Calculated properties

[r2SCAN+rVV10] interface between titanium aluminide (101) and magnesium fluoride (101) (rutile structure): interface spacing = 2.24 Å
[HSE06 + spin-orbit coupling] junction between Al0.0625Ga0.9375As0.125Sb0.875 and In0.9375Ga0.0625As, pseudomorphic on InAs(001): electron barrier from Al0.0625Ga0.9375As0.125Sb0.875 into In0.9375Ga0.0625As = -0.788 eV, hole barrier from Al0.0625Ga0.9375As0.125Sb0.875 into In0.9375Ga0.0625As = 0.500 eV, calculated energy gap of Al0.0625Ga0.9375As0.125Sb0.875 = 0.565 eV, calculated energy gap of In0.9375Ga0.0625As = 0.277 eV
[HSE06 with r2SCAN's spin-orbit shift] PtTeSe/palladium disulfide heterobilayer: calculated energy gap of PdS2 = 2.214 eV, calculated energy gap of PtTeSe = 1.131 eV
[r2SCAN with HSE06 band edges] molybdenum/SiGe(001): Schottky barrier Φn = 0.73 eV, Schottky barrier Φp = 0.31 eV
[HSE06 + spin-orbit coupling] junction between GaAs0.6875Sb0.3125 and In0.3125Al0.6875As, pseudomorphic on InP(001): electron barrier from GaAs0.6875Sb0.3125 into In0.3125Al0.6875As = 0.446 eV, hole barrier from GaAs0.6875Sb0.3125 into In0.3125Al0.6875As = 0.635 eV, calculated energy gap of GaAs0.6875Sb0.3125 = 0.628 eV, calculated energy gap of In0.3125Al0.6875As = 1.709 eV
[r2SCAN+rVV10 with HSE06 band edges] MoSi2N4 on PtTe2: electron barrier from PtTe2 into MoSi2N4 = 0.246 eV
[r2SCAN+rVV10 with HSE06 band edges] Fm-3m Mg2Si(111) on P42/nmc Zn3P2(101): hole barrier from Mg2Si into Zn3P2 = -0.21 eV, electron barrier from Zn3P2 into Mg2Si = -0.85 eV
[r2SCAN+rVV10] film of indium borate (10-11) on hafnium oxide (010) (Pbca): ideal work of separation (W_sep) = 2.04 J/m^2, shortest distance across the interface = 2.07 Å, interface dipole = -0.63 eV